Calculated properties

Crystal, Symmetry, Functional, Superconducting Tc within the isotropic approximation to Eliashberg theory [K], expt.
TiNb2, P-3m1, isotropic Eliashberg theory in PBEsol, 15.0, TiNb2 (Im-3m): superconducting temperature 9.3 K
BiPdTe, P3m1, isotropic Eliashberg theory in PBEsol, 2.2, BiPdTe (P213): superconducting temperature 1.2 K